DFT-r2SCAN predicts that Al1 B2 Ru5 Zr2 (P4/mbm) has a mean Bader charge on zirconium atoms of 1.70 e, a mean Bader charge on ruthenium atoms of -0.90 e, a mean Bader charge on aluminum atoms of 1.79 e and a mean Bader charge on boron atoms of -0.35 e.
r²SCAN+rVV10 gives phenanthrene (C14H10) a mean Bader charge on carbon atoms of -0.04 e and a mean Bader charge on hydrogen atoms of 0.05 e.
DFT-r2SCAN predicts that Ag5 Ru1 Y6 (Cmmm) has a mean Bader charge on yttrium atoms of 1.57 e, a mean Bader charge on ruthenium atoms of -2.20 e and a mean Bader charge on silver atoms of -1.45 e.
DFT-r2SCAN predicts that As1 P2 Pd8 (C2/m) has a mean Bader charge on palladium atoms of -0.03 e, a mean Bader charge on arsenic atoms of 0.12 e and a mean Bader charge on phosphorus atoms of 0.06 e.
r²SCAN+rVV10 predicts that H2SO4 (P21/c) has a mean Bader charge on hydrogen atoms of 0.68 e, a mean Bader charge on sulfur atoms of 4.05 e and a mean Bader charge on oxygen atoms of -1.35 e.
DFT-r2SCAN predicts that N1 Tl1 Yb3 (Pm-3m) has a mean Bader charge on ytterbium atoms of 1.39 e, a mean Bader charge on thallium atoms of -2.20 e and a mean Bader charge on nitrogen atoms of -1.98 e.
r²SCAN+rVV10 gives Be1 Br4 In2 (P2_1/m) a mean Bader charge on beryllium atoms of 1.68 e, a mean Bader charge on indium atoms of 0.76 e and a mean Bader charge on bromine atoms of -0.80 e.
DFT-r2SCAN predicts that HfRh5In4 (P4/mmm) has a mean Bader charge on hafnium atoms of 1.71 e, a mean Bader charge on rhodium atoms of -0.86 e and a mean Bader charge on indium atoms of 0.64 e.